DFT results

1. RbAg2Br2Cl (P21/m): r2SCAN+rVV10 shifted to the HSE06 gap index of refraction for b-polarized light (589 nm) 1.93, 589 nm refractive index along an indicatrix axis inclined at 36° to a 1.96, principal index of refraction at λ = 589 nm with vibration direction 19° from c 1.98
2. Ru2PtGa3 (Cmmm): r²SCAN elastic constant C11 346 GPa, elastic constant C12 171 GPa, elastic constant C13 164 GPa, elastic constant C22 322 GPa, elastic constant C23 152 GPa, elastic constant C33 325 GPa
3. Pd2Sb2Y (P4/nmm): r²SCAN per-atom electron population of the occupied Sb(5p) states 3.5, barycentre of the filled part of the Sb 5p band referenced to the Fermi energy -3.81 eV
4. sodium manganese pyrophosphate (Na2MnP2O7) (P1): r2SCAN+U VB1–VB2 splitting in the spin channel of the VBM 0.21 eV, energy separation between the spin-up and spin-down valence-band maxima 0.18 eV
5. Fe4Gd3O12Y (Pm): r2SCAN+U shifted to the HSE06 gap photon energy at which the direct absorption coefficient reaches 1 μm⁻¹ 3.72 eV, calculated optical absorption onset relative to Eg 0.08 eV, photon energy at which the direct absorption coefficient reaches 10 μm⁻¹ 3.94 eV, absorption coefficient at 589 nm from direct transitions 0.00 per μm, photovoltaic efficiency limit of a 0.5 μm film from direct optical transitions 0.5 %
6. BaCu2O3 (Cmmm): r²SCAN VB1–VB2 splitting in the spin channel of the VBM 0.15 eV
7. F6HfIn2 (P-3m1): r2SCAN+SOC valence-band spin splitting Δv 0.00 meV, spin-splitting coefficient αVB 0.00 eV Å, conduction-band spin splitting 0.00 meV, spin-splitting parameter α of the conduction band 0.00 eV Å
8. CmSi2 (I41/amd): r²SCAN density of states at the Fermi energy 0.44 per eV per atom
9. KAl3Si3O10(OH)2 (Cc): r²SCAN per-atom electron population of the occupied Si(3p) states 0.9, mean energy of the filled silicon 3p states measured from the valence band edge -4.86 eV, per-atom electron population of the occupied O(2p) states 5.2, mean energy of the filled oxygen 2p states measured from the valence band edge -2.84 eV
10. B-type promethium oxide: r²SCAN bulk modulus B 138 GPa
11. FeMg14MnO16 (Pmmm): r2SCAN+U per-atom electron population of the occupied Mn(3d) states 5.2, mean energy of the filled manganese 3d states measured from the valence band edge -2.86 eV, per-atom electron population of the occupied Fe(3d) states 6.2, mean energy of the filled iron 3d states measured from the valence band edge -3.33 eV, per-atom electron population of the occupied O(2p) states 5.5, mean energy of the filled oxygen 2p states measured from the valence band edge -4.16 eV
12. Fe5Hf4Sc (P4/mmm): r²SCAN Re(ε) at 633 nm 8.4, imaginary relative permittivity (2nk) at 633 nm 24
13. Au2SnZn (Pmmn): r²SCAN per-atom electron population of the occupied Sn(5p) states 2.8, barycentre of the filled part of the Sn 5p band referenced to the Fermi energy -3.46 eV
14. GeNi2P (Pbcm): r²SCAN volume-normalised absorption cross-section of a small spherical particle in water over 400–700 nm 21 μm²/μm³, volume-normalised absorption cross-section of a small spherical particle in water over 700–1350 nm 5.8 μm²/μm³
15. Ac2Br2CdN2 (C2/m): r2SCAN+rVV10 unsigned quadrupole coupling constant (QCC) of N 2.34 MHz, highest-frequency N NQR line 1.77 MHz, main component Vzz of the EFG tensor at Br 0.60 ×10²¹ V/m², η of the EFG at Br 0.89, unsigned quadrupole coupling constant (QCC) of Br 4.51 MHz, highest-frequency Br NQR line 2.53 MHz
16. F9KO2Tc2 (P2/c): r2SCAN+rVV10 average technetium spin moment with its induced spin polarisation included 1 μ_B
17. Cs2SrCeSe4 (P2/m): r2SCAN+SOC valence-band spin splitting Δv 0.00 meV, spin-splitting coefficient αVB 0.00 eV Å, conduction-band spin splitting 0.00 meV, spin-splitting parameter α of the conduction band 0.00 eV Å
18. BaO6SrWZn (F-43m): r²SCAN elastic constant C11 211 GPa, elastic constant C12 116 GPa, elastic constant C44 85.6 GPa
19. K2PaSe6Sm2 (C2/m): r2SCAN+rVV10 E_form -1.92 eV/atom
20. ZnGaAlTe3Se (P1): r2SCAN+rVV10 volume 28.6 Å3/atom
21. Pr4N2Se3 (C2/c): r²SCAN elastic constant C44 31.6 GPa, elastic constant C55 39.2 GPa, elastic constant C66 34.2 GPa, elastic constant C15 -3.5 GPa, elastic constant C25 12.2 GPa, elastic constant C35 10.8 GPa
22. Cs2PS5 (P-1): r2SCAN+rVV10 splitting of the top two valence bands 0.07 eV
23. Cr2PtRh9 (P-1): r²SCAN E_form -0.10 eV/atom
24. NiCu5In2 (P4/mmm): r²SCAN (remark: metallic, and in good metals electrons carry most of the heat) B/G 4.50, speed of sound (longitudinal) 4.35 km/s, transverse sound velocity 1.80 km/s, average sound velocity 2.04 km/s, Debye temperature TD 254 K, lower limit of lattice thermal conductivity 0.78 W/(m·K)